Formula  Theory  Remark  Result
amorphous Si79Mg21 oxide  a learned potential  -  density 2.325 g/cm³; number density 69.84 atoms/nm³; mean coordination of the cations 4.115
non-crystalline P–Te–Se (5 at.% P, 52 at.% Te and 43 at.% Se)  r2SCAN+rVV10  a learned potential made the glass  density 5.056 g/cm³; Young's modulus 17.0 GPa; mean coordination 2.17; mean bond length 2.599 Å; formation energy 0.0935 eV/atom